Simulation summary

Task: estimate the r2SCAN+rVV10 result for Bi2SbSe3 (P-3m1).
Answer: B0 35 GPa

Task: estimate the r2SCAN+U result for copper molybdate-III.
Answer: calculated direct band gap 2.03 eV and calculated Eg (with SOC) 1.94 eV

Task: estimate the r2SCAN result for Ba2Ru3O10 (C2/m).
Answer: shear modulus G 54 GPa and Young's modulus E 139 GPa

Q: What does r2SCAN+rVV10 give for Cs6CaTe4 (P63mc)?
A: The shear modulus G is 4 GPa and the Young's modulus E is 11 GPa.